First-principles data

[r²SCAN+rVV10] C8H20N6NiS2 (P-1, #2): energy separation between the two highest valence bands = 0.21 eV